r²SCAN run on Ca2AuZnSn2 in P-6m2 finished: Sn 5p orbital occupancy per atom = 3.9, band center ε_5p − EF of occupied Sn states = -2.14 eV